| Formula | Symmetry | System | Functional | Remark | Wavenumber of the lowest-lying optical phonon at the Brillouin zone centre (negative if imaginary) [1/cm] |
|---|---|---|---|---|---|
| AlCo8Ti3 | P3m1 | - | MACE-MPA-0 (machine-learned potential) | - | 53.75 |
| C2H9N5S7 | P-1 | - | rVV10 | - | 32.84 |
| C2GaOTi4 | P-6m2 | - | PBEsol | - | 107.5 |
| Ti2Nb6C4AsP3 | Cm | - | SevenNet-0 (machine-learned potential) | - | 88.71 |
| Y2TiAu6 | P6/mmm | - | MACE-MPA-0 (machine-learned potential) | - | 15.01 |
| Co2Si4VW2 | P3m1 | - | PET-OMat-S (machine-learned potential) | - | -38.11 |
| Cd6Cu | R-3 | - | PBEsol | doubtful: it relaxed to a cell whose proportions differ from the given one's by over 8% | 34.15 |
| MgPbSSe | P-6m2 | -0.8% biaxial strain in the (0001) plane | PBEsol | - | 38.99 |
| Cu2NiSn | P4/mmm | - | HISS | - | 121.0 |
| C6H10N2O4 | Ibam | - | CHGNet 0.3.0+D3(BJ) (machine-learned potential) | - | 63.74 |
| CoMo2Si2 | C2/m | - | PET-OMat-S (machine-learned potential) | - | 119.3 |
| YTaO4 | P-4m2 | - | SevenNet-0 (machine-learned potential) | - | -133.2 |